When F14In6SeTe [Cm] is calculated with GW (G0W0 from r²SCAN), the theoretical band gap Eg is 4.68 eV.
We ran r²SCAN on the ordered AlP0.25As0.25Sb0.5 (11-20) surface [P3m1] (film thickness 4.1 Å) and found that its theoretical band gap Eg is 2.03 eV.
We ran GGA-PBEsol on the (110) surface of Y4RuNi3 [P4/mmm] (11.8 Å film) and found that its work function is 3.39 eV.
When Al8N7P [Cm] is calculated with LDA, the theoretical maximum gap around the Fermi energy is 0.451 eV and the theoretical occupied-unoccupied gap is 0.451 eV.